formula; symmetry; case; method; remark; average electron effective mass [mₑ]; measured
WO3; P-421m; -2.4% uniaxial strain along [001], other dimensions held; optB88-vdW; doubtful; 0.37; unstrained WO3 (P21/c): electron mass = 0.9 m_e (298 K, approximate value)